First-principles data

Formula, Symmetry, System, Functional, Calculated bandgap [eV], experiment
aluminium orthophosphate (AlPO4), I-4, "+2% biaxial strain in (001), no Poisson relaxation", HSE06@PBE, 7.53, unstrained AlPO4 (phase not stated): optical gap = 8.1 eV
O3-sodium cobalt oxide, -, -1.5% uniaxial deformation along [0001], GLLB-SC, 2.44, -